Simulation summary

[SG4] In6Pd5 in C2/m, monoclinic, neutral V(In) (12-fold site), periodic cell with 33 atoms: DOS within ~0.4 eV of E_F = 0.385 states/eV per atom
[MS-PBEl] Hf4PdCu in P4/mmm: DOS within ~0.4 eV of E_F = 0.645 states/eV per atom
[DFT (LDA)] Ti2HfIr2CoGa2 in P-4m2: DOS within ~0.4 eV of E_F = 0.755 states/eV per atom
[DFT-PBEsol] V2P in Pnma, orthorhombic, Nb(V) (13-fold site), dopant: Nb, 12.5%: DOS within ~0.4 eV of E_F = 0.787 states/eV per atom
[DFT-r2SCAN] Sc2TeSe in P-6m2, hexagonal, neutral C(i), periodic cell with 48 atoms: DOS within ~0.4 eV of E_F = 0.635 states/eV per atom
[optB88-vdW] Pt2Se3Te in P1, triclinic: DOS within ~0.4 eV of E_F = 0.302 states/eV per atom
[optPBE-vdW] Cu2Sr3Ge3 in Cmcm, orthorhombic, neutral V(Sr) (9-fold site), periodic cell with 32 atoms: DOS within ~0.4 eV of E_F = 0.508 states/eV per atom
[HISS] Sn3Ti5 in P6_3/mcm, hexagonal, As(Sn), dopant: As, 16.7%: DOS within ~0.4 eV of E_F = 0.476 states/eV per atom
[DFT-HSE06] A15 Nb3Si in Pm-3n, cubic, Cd(Nb), substituted fraction x = 1/24: DOS within ~0.4 eV of E_F = 0.645 states/eV per atom
[DFT-HSE06] AlZnY2 in P4/mmm, tetragonal: DOS within ~0.4 eV of E_F = 0.468 states/eV per atom
[DFT-PBEsol] W4VCN4 in P3m1, trigonal, As(N) (site 4 of 4), substituted fraction x = 1/16: DOS within ~0.4 eV of E_F = 0.360 states/eV per atom
[DFT-PBEsol] Pt2Ta2SiGe in Pm, monoclinic: DOS within ~0.4 eV of E_F = 0.335 states/eV per atom, G_VRH = 83.61 GPa, VRH Young's modulus = 221.5 GPa, E_mix (ref. TaPtGe and TaPtSi, both P21/m) = 8.126 meV per atom, Poisson's ratio (Hill) = 0.325, isotropic aggregate V_P = 4.604 km s⁻¹
[vdW-DF2] Rh2MoMg in P4/mmm, tetragonal: DOS within ~0.4 eV of E_F = 0.676 states/eV per atom
[AM05] GaTi6Si in P-6m2, hexagonal: DOS within ~0.4 eV of E_F = 1.017 states/eV per atom
[MS-B86bl] Cu3SbSe4 in Pmn21, Te substituting for Se (site 1 of 3), 1 in 16: DOS within ~0.4 eV of E_F = 0.358 states/eV per atom
[DFT-PBEsol] Mg9CdAu6 in P1, middle pair (remark: doubtful): DOS within ~0.4 eV of E_F = 0.320 states/eV per atom, pair binding energy (negative = bound) = 0.120 eV
[DFT-PBEsol] Nb3ZrMg4N8 in R-3m, rhombohedral, W(Nb), substituted fraction x = 1/6: DOS within ~0.4 eV of E_F = 0.292 states/eV per atom
[DFT-r2SCAN] Co3Ti2Sc in P4/mmm, tetragonal, Ir(Co) (13-fold site), substituted fraction x = 1/12: DOS within ~0.4 eV of E_F = 0.461 states/eV per atom, degree of spin polarisation around E_F = 64.97 %, total magnetic moment per cell = 8.084 μB, largest atomic spin magnetic moment = 1.371 μB
[DFT-PBEsol] TiCoSi in P-62m, Mn substituting for Si (next to 6 Co and 3 Ti), 1 in 9: DOS within ~0.4 eV of E_F = 0.773 states/eV per atom, degree of spin polarisation around E_F = -1.04 %, total magnetic moment per cell = 2.254 μB, largest atomic spin magnetic moment = 1.612 μB
[r2SCAN+rVV10] In3AgIr2Y3 in P31m, trigonal: DOS within ~0.4 eV of E_F = 0.577 states/eV per atom
[DFT-r2SCAN] SrLaY2Co in P2/m: DOS within ~0.4 eV of E_F = 1.084 states/eV per atom
[DFT-r2SCAN] Ag2GaSnSe4 in I-4, Li substituting for Ag (site 1 of 2), 1 in 10: DOS within ~0.4 eV of E_F = 0.277 states/eV per atom
[DFT-r2SCAN] Ga4RhRu2Sc in R-3m, rhombohedral: DOS within ~0.4 eV of E_F = 0.316 states/eV per atom
[DFT-r2SCAN] Sn3Pd12Nb in P4/mmm, tetragonal, neutral Sn(Pd) (site 2 of 5), periodic cell with 32 atoms: DOS within ~0.4 eV of E_F = 0.454 states/eV per atom